Simulation summary

GdNbO$_{4}$ (space group C2/c, monoclinic), for T = 300 K
functional: r2SCAN
lattice thermal conductivity (κ$_{l}$) along [100]: 4.9 W/(m·K)
κ$_{ph}$ ∥ b: 3.8 W/(m·K)
κ$_{ph}$ ∥ c: 5.0 W/(m·K)

CaSc$_{2}$S$_{4}$ (space group Pnma, orthorhombic), for T = 600 K
functional: r2SCAN
lattice thermal conductivity (κ$_{l}$) along [100]: 1.2 W/(m·K)
κ$_{ph}$ ∥ b: 2.7 W/(m·K)
κ$_{ph}$ ∥ c: 1.6 W/(m·K)